Computed values

r2SCAN+U+rVV10 run on CuZr2O5(100) surface (space group P21/c, No. 14) finished: ionisation energy = 5.65 eV
r2SCAN+rVV10 run on ZnBe4Se5(120) surface (space group I-4, No. 82) finished: ionisation energy = 6.20 eV
r2SCAN+rVV10 run on cobalt arsenic sulfide (CoAsS) (space group P213, No. 198), (100) slab, spin-unpolarized finished: ionisation energy = 5.30 eV
r2SCAN run on RbSnP(21-30) surface (space group P63mc, No. 186) finished: ionisation energy = 2.79 eV
r2SCAN+rVV10 run on Ca9Bi2Te6(10-1) surface (space group P21/c, No. 14) finished: ionisation energy = 4.12 eV
r2SCAN run on Al4GeO8(100) surface (space group F-43m, No. 216) finished: ionisation energy = 5.98 eV
r2SCAN+U run on nickel dinitrate (Ni(NO3)2) (space group P21/c, No. 14), (110) slab finished: ionisation energy = 7.96 eV
r2SCAN run on Ba2LuBO2N2(101) surface (space group P4/mmm, No. 123) finished: ionisation energy = 2.71 eV